DFT results

formula & symmetry & method & remark & formation energy from the elements [eV/atom] \\
\hline
K2AgAuS2 & C2/m & GGA-PBEsol & - & -0.7 \\
AlZnAsSe & R3m, No. 160 & MACE-MPA-0 (machine-learned potential) & - & -0.6 \\
FeRh2Ge & I4/mmm & MACE-MPA-0 (machine-learned potential) & - & -0.3 \\
ZnNiBe$_6$ & R$\bar{3}$m, No. 166 & GGA-PBEsol & - & -0.1 \\
PbSnGeBr$_6$ & P312, No. 149 & rev-vdW-DF2 & - & -1.0 \\
Ti2Ni3 & Cmcm & r²SCAN & - & -0.4 \\
RhV$_2$C & R3m, No. 160 & r²SCAN & - & -0.6 \\
Al$_3$Zn$_2$MgSb$_3$Te$_3$ & Cm, No. 8 & GGA-PBEsol & - & -0.3 \\
TaPdZn2 & P4/mmm & HSE & doubtful: it includes the strain energy of another functional's geometry & -0.3 \\
Ga$_8$Ni$_3$CoBa$_4$ & Cm, No. 8 & r²SCAN+rVV10 & doubtful: it includes the strain energy of another functional's geometry & -0.4 \\
InAg$_2$ScO$_4$ & P$\bar{3}$m1, No. 164 & DFT-LDA & doubtful: it includes the strain energy of another functional's geometry & -1.9 \\
Pt$_8$Cr$_2$V & Immm, No. 71 & r²SCAN+rVV10 & doubtful: it includes the strain energy of another functional's geometry & -0.3 \\
Y2C3N6 & C2/m & OFR2 & - & -0.9 \\
FrHPo & Amm2, No. 38 & r²SCAN & - & -0.6 \\
pucherite (bismuth vanadate) & - & GGA-PBEsol & - & -2.0 \\
CaAgAs & P-62m & revTPSS & - & -0.8 \\